crystal, symmetry, system, functional, result
HfPd4In3, "I4/mmm, tetragonal", -, HISS, DOS within ~0.2 eV of EF 0.198 states/eV per atom
orthorhombic perovskite ScVO3, -, "(001) surface plane, thickness t = 7.5 Å", r²SCAN, net magnetization 0.40 μB per atom